{"formula": "wurtzite GaN", "sg": "P63mc", "case": "As on N's site next to Fe on Ga's site, charge -1, spin 2, about C1 symmetry, nucleus: Ga with 4 N at 1.90 to 1.96 Å, 3.23 Å from the atom with the most spin", "xc": "HSE06", "remark": "the isotropic part lacks core polarization", "isotropic hf interaction constant a of ⁶⁹Ga [MHz]": 11.9, "b(⁶⁹Ga) (axial hf term, A∥ = a + 2b) [MHz]": 0.80}